Computed values

When HfVP<sub>3</sub>O<sub>12</sub> in R3c is calculated with r2SCAN, the EFG V<sub>zz</sub> (Hf) is 14.3 ×10²¹ V/m², the (V<sub>xx</sub> − V<sub>yy</sub>)/V<sub>zz</sub> at the Hf site is 0.00, the modulus of the hafnium nuclear quadrupole coupling e²Qq/h is 1161 MHz, the Hf NQR frequency ν<sub>NQR</sub> (highest line) is 249 MHz, the EFG V<sub>zz</sub> (V) is 0.157 ×10²¹ V/m² and the (V<sub>xx</sub> − V<sub>yy</sub>)/V<sub>zz</sub> at the V site is 0.00. We ran r2SCAN on LiNa<sub>2</sub>P in P6<sub>3</sub>/mmc and found that its EFG V<sub>zz</sub> (Na) is -0.40 ×10²¹ V/m², its (V<sub>xx</sub> − V<sub>yy</sub>)/V<sub>zz</sub> at the Na site is 0.00, its modulus of the sodium nuclear quadrupole coupling e²Qq/h is 1.02 MHz, its Na NQR frequency ν<sub>NQR</sub> (highest line) is 0.508 MHz, its EFG V<sub>zz</sub> (Li) is 0.31 ×10²¹ V/m² and its (V<sub>xx</sub> − V<sub>yy</sub>)/V<sub>zz</sub> at the Li site is 0.00. We ran r2SCAN+rVV10 on LaTl<sub>3</sub>Br<sub>6</sub> in P2<sub>1</sub>/c and found that its EFG V<sub>zz</sub> (La) is -1.53 ×10²¹ V/m², its (V<sub>xx</sub> − V<sub>yy</sub>)/V<sub>zz</sub> at the La site is 0.68, its modulus of the lanthanum nuclear quadrupole coupling e²Qq/h is 7.60 MHz and its La NQR frequency ν<sub>NQR</sub> (highest line) is 1.55 MHz. We ran r2SCAN+U+rVV10 on SnTiGaCl<sub>6</sub> in C2 and found that its EFG V<sub>zz</sub> (Ga) is 1.42 ×10²¹ V/m², its (V<sub>xx</sub> − V<sub>yy</sub>)/V<sub>zz</sub> at the Ga site is 0.51, its modulus of the gallium nuclear quadrupole coupling e²Qq/h is 5.89 MHz, its Ga NQR frequency ν<sub>NQR</sub> (highest line) is 3.07 MHz, its EFG V<sub>zz</sub> (Ti) is 5.05 ×10²¹ V/m² and its (V<sub>xx</sub> − V<sub>yy</sub>)/V<sub>zz</sub> at the Ti site is 0.01. When Ca<sub>2</sub>SrAsN in P4/mmm is calculated with r2SCAN, the EFG V<sub>zz</sub> (Sr) is -19.0 ×10²¹ V/m², the (V<sub>xx</sub> − V<sub>yy</sub>)/V<sub>zz</sub> at the Sr site is 0.00, the modulus of the strontium nuclear quadrupole coupling e²Qq/h is 140 MHz, the Sr NQR frequency ν<sub>NQR</sub> (highest line) is 23.3 MHz, the EFG V<sub>zz</sub> (Ca) is -11.3 ×10²¹ V/m² and the (V<sub>xx</sub> − V<sub>yy</sub>)/V<sub>zz</sub> at the Ca site is 0.03. When Cs2UOI5 in I4mm is calculated with r2SCAN+U, the EFG V<sub>zz</sub> (Cs) is 1.24 ×10²¹ V/m², the (V<sub>xx</sub> − V<sub>yy</sub>)/V<sub>zz</sub> at the Cs site is 0.24, the modulus of the cesium nuclear quadrupole coupling e²Qq/h is 0.103 MHz, the Cs NQR frequency ν<sub>NQR</sub> (highest line) is 0.022 MHz, the EFG V<sub>zz</sub> (O) is -0.44 ×10²¹ V/m² and the (V<sub>xx</sub> − V<sub>yy</sub>)/V<sub>zz</sub> at the O site is 0.00. When W<sub>2</sub>InTlO<sub>8</sub> in C2/c is calculated with r2SCAN, the EFG V<sub>zz</sub> (Tl) is 2.63 ×10²¹ V/m², the (V<sub>xx</sub> − V<sub>yy</sub>)/V<sub>zz</sub> at the Tl site is 0.82, the EFG V<sub>zz</sub> (In) is 7.71 ×10²¹ V/m², the (V<sub>xx</sub> − V<sub>yy</sub>)/V<sub>zz</sub> at the In site is 0.25, the modulus of the indium nuclear quadrupole coupling e²Qq/h is 144 MHz and the In NQR frequency ν<sub>NQR</sub> (highest line) is 23.9 MHz. We ran r2SCAN+rVV10 on Cu<sub>2</sub>CeCs<sub>2</sub>Se<sub>4</sub> in C2/m and found that its EFG V<sub>zz</sub> (Cs) is -8.93 ×10²¹ V/m², its (V<sub>xx</sub> − V<sub>yy</sub>)/V<sub>zz</sub> at the Cs site is 0.02, its modulus of the cesium nuclear quadrupole coupling e²Qq/h is 0.741 MHz, its Cs NQR frequency ν<sub>NQR</sub> (highest line) is 0.159 MHz, its EFG V<sub>zz</sub> (Cu) is -1.29 ×10²¹ V/m² and its (V<sub>xx</sub> − V<sub>yy</sub>)/V<sub>zz</sub> at the Cu site is 0.58.